Calculated properties

K₃YB₂O₆ (Pnnm), at 300 kelvin by r²SCAN => 4ph percentage of the scattering rate of heat-carrying modes 23, coherences' conductivity κC as a percentage of total lattice thermal conductivity 36
AuLaAs (P3m1) by r²SCAN => EFG tensor eigenvalue Vzz for Au 5.36 ×10²¹ V/m², EFG asymmetry (Au) 0.00
AuPbF₄ (P1̄) by r2SCAN+rVV10 => EFG tensor eigenvalue Vzz for Au -6.22 ×10²¹ V/m², EFG asymmetry (Au) 0.60, Au NQCC (absolute value) 82.2 MHz, highest nuclear quadrupole resonance frequency of gold 43.5 MHz
Ir3Ge7-type molybdenum antimonide by OFR2 => formation energy from the elements -0.03 eV per atom
Cu2Al2TeS3 (C2), holes by HSE06 with spin–orbit coupling => Seebeck coefficient at 600 K and a carrier concentration of 1e+18 cm⁻³ 729 uV/K, Seebeck coefficient at 600 K and a carrier concentration of 1e+19 cm⁻³ 531 uV/K, Seebeck coefficient at 600 K and a carrier concentration of 1e+20 cm⁻³ 339 uV/K, Seebeck coefficient at 600 K and a carrier concentration of 1e+21 cm⁻³ 166 uV/K
PbS (100) [Fm3̄m]/AlP (110) [F4̄3m] stack by r2SCAN+rVV10 with HSE06 band edges (remark: this method missed its lab check) => conduction band step from AlP to PbS -0.96 eV
Sr2Ir3AuSn4 (P-4m2) by r²SCAN => EFG tensor eigenvalue Vzz for Au 14.1 ×10²¹ V/m², EFG asymmetry (Au) 0.00
hexagonal GeSb2Te4 (R-3m), 121Sb Mössbauer spectrum by r2SCAN+rVV10 => signed quadrupole coupling constant (QCC) of Sb -0.21 mm/s, EFG tensor eigenvalue Vzz for Sb 0.48 ×10²¹ V/m², EFG asymmetry (Sb) 0.00
Al₅Pt₂Ca (Immm) by r²SCAN => EFG tensor eigenvalue Vzz for Pt 5.81 ×10²¹ V/m², EFG asymmetry (Pt) 0.03
Bi₂O₃ (101̄) [P2₁/c]/SrBi₂Ta₂O₉ (100) [Cmc2₁] stack by r2SCAN+rVV10 with HSE06 band edges => conduction band step from SrBi₂Ta₂O₉ to Bi₂O₃ 0.43 eV
Al₂AuRhTi₂ (P6̄m2) by r²SCAN => EFG tensor eigenvalue Vzz for Au 24.9 ×10²¹ V/m², EFG asymmetry (Au) 0.05, Au NQCC (absolute value) 330 MHz, highest nuclear quadrupole resonance frequency of gold 165 MHz
IrSnCa₂O₆ (P2₁/c) by r2SCAN shifted to the HSE06 gap => direct absorption coefficient at 589 nm 26 per μm
Sc₂La₂Ge₂N (I4/mmm) by r²SCAN => formation energy relative to the convex hull 0.0 meV atom⁻¹, crystal binding energy relative to isolated atoms 5.40 eV per atom, total density of states (TDOS) at EF 0.28 per eV per atom, Sommerfeld constant without mass enhancement 4.62 mJ/(mol K²)
AuIrCa₄ (C2/c) by r²SCAN => EFG tensor eigenvalue Vzz for Ir -30.7 ×10²¹ V/m², EFG asymmetry (Ir) 0.15, Ir NQCC (absolute value) 606 MHz, highest nuclear quadrupole resonance frequency of iridium 304 MHz, EFG tensor eigenvalue Vzz for Au 9.75 ×10²¹ V/m², EFG asymmetry (Au) 0.49
InSb (100) [F4̄3m]/ZrO₂ (111̄) [P2₁/c] stack by r2SCAN+rVV10 with HSE06 band edges => valence band step from ZrO₂ to InSb 3.99 eV, conduction band step from ZrO₂ to InSb -1.15 eV
Fe₃Mo (P4/mmm) by r2SCAN with spin–orbit coupling => μ_orb of Mo (spins ∥ c) 0.003 Bohr magnetons, orbital moment μL of Mo for spins parallel to the a axis 0.009 Bohr magnetons